monoclinic ordered LiBa₀.₅Sr₀.₂₅Ca₀.₂₅Bi [C2/m]; PBEsol; shear modulus (Hill average) 24.77 GPa; Young's modulus (Hill average) 58.92 GPa; highest zone-centre vibration of the computed cell 361.9 cm⁻¹; energy of mixing from Li2BaSrBi2 and Li2BaCaBi2 in the P-3m1 structure 4.643 meV/atom; Poisson's ratio (Hill average) 0.189; longitudinal speed of sound in a polycrystal 3.285 km/s
ZnInNO [Pca21]; MACE-MPA-0 (machine-learned potential); volume 14.3 Å³ per atom